DFT results

CrPdO₂ (No. 166) was studied in r2SCAN, Reuss's bound, as under hydrostatic pressure, where its K_0 equals 179 GPa.

Measurements on CaRbF3 (Pm-3m) find a bulk modulus of 50.33 GPa (perovskite, 298 K, adiabatic, ultrasonic pulse). Within r2SCANh, cubic CaRbF₃ is found to have a K_0 of 56 GPa.